DFT results

We ran r2SCAN+U on monoclinic Cu2 Ni1 O5 Si1 [C2/m, No. 12] and found that its net magnetic moment μ is 0.00 Bohr magnetons per atom. We ran r²SCAN on tetragonal intermetallic Tm5Cd3 [P4/mmm, No. 123] (remark: 4f moments left out; the magnetic order is undecided) and found that its net magnetic moment μ is 0.00 Bohr magnetons per atom. When rhombohedral Ba2BiNbO6 (barium bismuth niobium oxide) [R-3, No. 148] is calculated with r2SCANh, the net magnetic moment μ is 0.00 Bohr magnetons per atom. We ran r²SCAN on orthorhombic Y2Se (yttrium selenide) [Cmcm, No. 63] and found that its net magnetic moment μ is 0.00 Bohr magnetons per atom. We ran r2SCAN+rVV10 on hexagonal Y2Ge (yttrium germanide) [P-62m, No. 189] and found that its net magnetic moment μ is 0.66 Bohr magnetons per atom. We ran r²SCAN on Ni5Ge [Cmme] and found that its net magnetic moment μ is 0.00 Bohr magnetons per atom. We ran HSE06 on monoclinic Al4 O8 Si1 [C2/m, No. 12] and found that its net magnetic moment μ is 0.00 Bohr magnetons per atom. When Li8CeO6 [R-3] is calculated with HSE06, the net magnetic moment μ is 0.00 Bohr magnetons per atom. When cubic calcium metagermanate perovskite [Pm-3m, No. 221] is calculated with r²SCAN, the net magnetic moment μ is 0.00 Bohr magnetons per atom. When monoclinic Ge1 Na3 Te3 [P21/c, No. 14] is calculated with HSE06, the net magnetic moment μ is 0.00 Bohr magnetons per atom. When Sr2TmNbO6 [Imm2] is calculated with r²SCAN (remark: 4f moments left out), the net magnetic moment μ is 0.00 Bohr magnetons per atom. We ran PBE0 on CaHfBr6 [P-31m] and found that its net magnetic moment μ is 0.00 Bohr magnetons per atom. We ran PBE0 on Ruddlesden–Popper Sr3Ti2O7 and found that its net magnetic moment μ is 0.00 Bohr magnetons per atom. When orthorhombic scandium monoxide (ScO) [Pmmn, No. 59] is calculated with r²SCAN, the net magnetic moment μ is 0.00 Bohr magnetons per atom. We ran r²SCAN on orthorhombic C1 N4 Sr4 [Pnma, No. 62] and found that its net magnetic moment μ is 0.00 Bohr magnetons per atom. When rhombohedral La3AlO6 (lanthanum aluminum oxide) [R-3, No. 148] is calculated with HSE06, the net magnetic moment μ is 0.00 Bohr magnetons per atom.